Pd2Zn3 in R-3m, Ga substituting for Zn (next to 6 Pd and 8 Zn), 1 in 21 / HSE06 / density of states within about 0.4 eV of the Fermi energy: 0.182 states/eV per atom
hexagonal Zn₂Pt₃Mg₃ in P6₃/mcm, point defect Hg_Zn, substituted fraction x = 1/8 / r2SCAN / substitutional energy: 1.0 eV